{"compound": "fivefold site on the (011̄2) surface of GaF₃", "system": "reaction Ga* + 3 F* + 2 iPrOH(g) → Ga vacancy + GaF(OiPr)2(g) + 2 HF(g) at a top Ga atom (originally bonded to 5 F), lateral cell area of 2.01 nm²", "method": "ωB97M-V//r2SCAN+rVV10", "remark": "r2SCAN+rVV10 missed its lab check on which materials etch", "ΔE_rxn per atom removed (overall reaction) [eV]": 4.91}
{"compound": "gas-phase ligand exchange CoCl2 + SiH3N(CH3)2 → Co(N(CH3)2)Cl + SiH3Cl", "method": "PW6B95-D3(BJ)//ωB97X-D3(BJ)", "remark": "not checked against measurements", "enthalpy of reaction at 298 K [kJ/mol]": 36.0}